Simulation summary

Formula & Symmetry & System & Theory & Remark & Result \\
\hline
ordered CuIn$_{0.5}$Al$_{0.5}$Te$_{2}$ & I$\bar{4}$ & uniaxially strained by -2.4% along [110] & DFT (LDA) & - & calculated bandgap energy 0.35 eV \\
Li4CoF7 & F-43m & - & DFT (PBE) & doubtful: the cell's symmetry or starting geometry may have kept it from a lower structure & near-Fermi-level density of states (DOS, window half-width ≈ 0.4 eV) 0.326 states/eV per atom; spin polarization ratio near the Fermi energy -96.55 % \\
ordered Hf$_{0.5}$Ti$_{0.5}$Cl$_{4}$ & P2 & - & DFT (r2SCAN) & doubtful & direction-averaged hole mass m$_{h}$ (harmonic mean) 1.986 m_0 \\
SrPbZr$_{2}$O$_{6}$ & P4/mmm & - & PW91 & - & calculated bandgap energy 3.14 eV \\
In$_{4}$Ga$_{2}$P$_{5}$As & Pm & - & RPBE & - & direction-averaged hole mass m$_{h}$ (harmonic mean) 0.127 m_0 \\
HfGeO4 & Cmmm & +3.6% shear strain between [001] and [100] & BLYP & - & E(ε) − E(0) 7.163 meV/atom; shear stress τ 5.472 GPa \\
KYSi$_{2}$O$_{6}$ & I$\bar{4}$2m & - & AM05 & doubtful: it includes the strain energy of another functional's geometry & E$_{form}$ -2.70 eV atom⁻¹ \\
ordered SnS$_{0.5}$Se$_{0.5}$ & R$\bar{3}$m & 12% unlike-species pairs, R$\bar{3}$m ordering & DFT (PBE) & - & E$_{form}$ -0.43 eV atom⁻¹ \\
B$_{4}$N$_{3}$P & P$\bar{6}$m2 & - & HSE06@PBE & - & calculated minimum vertical band gap 0.370 eV \\
ordered Ge$_{1.5}$Si$_{1.5}$N$_{4}$ & R$\bar{3}$m & - & DFT (PBEsol) & - & length of lattice vector a 5.633 angstrom; c-axis length 13.88 angstrom; ρ 5.412 g/cm^3; ⟨d$_{NN}$⟩ 1.884 angstrom; shortest Ge–neighbor distance in the first coordination shell 1.869 angstrom; longest Ge bond length in the first coordination shell 1.962 angstrom \\
BaSeO$_{4}$ (barium selenate) & F$\bar{4}$3m & - & HSE06@PBE & - & calculated bandgap energy 5.26 eV \\
C (carbon) & Fd$\bar{3}$m & -0.5% (111) biaxial strain & non-SCC DFTB (tight binding) & - & E(ε) − E(0) 1.228 meV/atom; average in-plane stress (tensile positive) -7.016 GPa \\